r²SCAN+rVV10 predicts that ordered Ga₀.₈Al₀.₂N in I4̄m2 (remark: doubtful: it includes the strain energy of another functional's geometry) has a ΔE_f of -0.93 eV per atom. AM05 gives YGa₂Cu₃O₆ in C2/m (remark: doubtful: it includes the strain energy of another functional's geometry) a ΔE_f of -1.63 eV per atom. vdW-DF-C09 predicts that V₂MoTe₆ in C2/m has a ΔE_f of -0.28 eV per atom. PET-MAD-S 1.6 (machine-learned potential) predicts that KCsLi₂S₂ in P4mm has a ΔE_f of -1.42 eV per atom. r²SCAN+D3(BJ)+SOC predicts that Hf₂TaSn in Ama2 has a ΔE_f of -0.17 eV per atom. PET-OMAD-S (machine-learned potential) predicts that TiPtCu in P6̄m2 has a ΔE_f of -0.53 eV per atom. DFT-HSE06 gives In2Al2AsSb3 in Pmm2 (remark: doubtful: it includes the strain energy of another functional's geometry) a ΔE_f of -0.29 eV per atom. DFT-r2SCAN gives LuTaS₄ in C2/c a ΔE_f of -1.53 eV per atom. DFT (LDA) predicts that BaCa₂I₆ in P3̄1m (remark: doubtful: it includes the strain energy of another functional's geometry) has a ΔE_f of -1.99 eV per atom. r²SCAN+D3(BJ)-ATM gives GaAl₂P₃ in Cmc2₁ a ΔE_f of -0.65 eV per atom. DFT-r2SCAN predicts that HfPt₂Ga in P6₃/mmc has a ΔE_f of -1.08 eV per atom. OFR2 gives TiWRuC in P-6m2 a ΔE_f of -0.39 eV per atom. DFT-r2SCAN predicts that Ba₂YO₃F in P4/nmm has a ΔE_f of -3.48 eV per atom. WC predicts that Ca₂ScRuO₆ in Fm3̄m (remark: not the ground state; doubtful: it includes the strain energy of another functional's geometry) has a ΔE_f of -2.66 eV per atom. DFT-r2SCAN predicts that BeCdSn₂Sb₄ in I4̄2m has a ΔE_f of -0.05 eV per atom. BEEF-vdW gives ordered ZnS₀.₂Se₀.₈ in I4/mmm a ΔE_f of -0.42 eV per atom. DFT-r2SCAN predicts that BaPb₂SrO₄ in P4/mmm has a ΔE_f of -1.96 eV per atom. DFT-PBEsol predicts that CdHg₂Zn₂Te₅ in Imm2 has a ΔE_f of -0.28 eV per atom. SevenNet-0 (machine-learned potential) gives Ti₃MoC₄ in R3̄m a ΔE_f of -0.74 eV per atom. PBEsol+D3(BJ) predicts that Cs₂MgCl₄ in I4/mmm has a ΔE_f of -2.34 eV per atom. SCAN predicts that MgCu3B in Amm2 (remark: doubtful: it includes the strain energy of another functional's geometry) has a ΔE_f of 0.18 eV per atom. DFT-r2SCAN predicts that In₆P₃AsSb₂ in P3m1 has a ΔE_f of -0.28 eV per atom. DFT-r2SCAN predicts that CaPtBr₆ in R3̄ has a ΔE_f of -1.15 eV per atom. revTPSS predicts that Ca₂IrPtN₂ in Pmmm has a ΔE_f of -0.59 eV per atom. PET-MAD-S 1.6 (machine-learned potential) predicts that Sc₄Ga₂CN in P3̄m1 has a ΔE_f of -1.01 eV per atom. DFT-HSE06 predicts that In2PSb in Pmc21 has a ΔE_f of -0.24 eV per atom. DFT-PBEsol predicts that Zr₂AlSiGe in Imm2 has a ΔE_f of -0.77 eV per atom. vdW-DF3-opt1 predicts that Rb2YGaBr6 in R-3 has a ΔE_f of -1.87 eV per atom. PET-OMat-S (machine-learned potential) gives CdHg₄Se₃Te₂ in Imm2 a ΔE_f of -0.24 eV per atom. r²SCAN+D3(BJ) predicts that CaGeIn₄S₈ in R3m (remark: doubtful: it includes the strain energy of another functional's geometry) has a ΔE_f of -0.92 eV per atom. DFT (LDA) gives Ca₂PtGaN in P4/mmm a ΔE_f of -0.72 eV per atom. DFT-r2SCAN predicts that stannite Cu2HgSiTe4 in I-42m has a ΔE_f of -0.15 eV per atom.